| Compound | Space group | Theory | low-frequency dielectric constant |
|---|---|---|---|
| Ruddlesden-Popper Ba2O4Sn | I4/mmm, tetragonal | r2SCAN meta-GGA | 17.3 |